Simulation summary

At the r²SCAN+rVV10 level, Ir₂BiO₇ (Imma) shows a density of 8.96 g/cm³, an energy above competing phases of 71 meV/atom, a cohesive energy of 4.66 eV/atom and a states at Fermi level of 0.32 per eV per atom.
At the r2SCAN level, SrTaCu2As3 (R3m) shows a volume of 19.6 Å³ per atom.
At the r2SCAN level, MnFeCo2 (Fm-3m) shows a net magnetic moment of 2.27 μB per atom.
At the r2SCAN level, a (111)-oriented Zr₂Y₂O₇ surface (P1) (remark: may be polar) shows a surface energy of 1.20 J/m².
At the r2SCAN level, a (103)-oriented Sn₂Ru₄TaLu surface (I4₁/amd) shows a surface energy of 2.23 J/m².
According to r²SCAN+rVV10, CrAlCoBSe₆ (P1̄) has a largest atomic moment of 2.83 μB, a magnetisation of 0.00 T and a lead of parallel spins over the best other order of -6 meV per magnetic atom.
According to r2SCAN, ZnCo₂Ti₈C₈ (I4/mmm) has a shear modulus of 153 GPa and a Young's modulus of 377 GPa.
At the r2SCAN level, TaAuO₄ (P2₁/m) shows a density of 9.59 g/cm³, an energy above competing phases of -29 meV/atom and a cohesive energy of 5.68 eV/atom.
According to r²SCAN+rVV10, AlBeZnLiO₄ (I4̄) has a net magnetic moment of 0.00 μB per atom.
At the AFQMC on cohesion (against r²SCAN) level, tetragonal NbYO₄ shows a correction by AFQMC to the cohesive energy of 0.09 eV per atom.
At the r2SCAN level, Sn₂La₄O (I4/mmm) shows a formation energy of -1.49 eV per atom.
At the PBEsol+DMFT at 600 K with a fixed double counting level, Be₂Mn₉Nb₆Zr₂ (P6̄m2) (double counting: fixed, bands: pbesol, kelvin: 600) shows a magnetic ions' share of the states at the poorer edge of the gap by DMFT, taken as 0 if there is no gap or a wide band sets it of 0.00 %.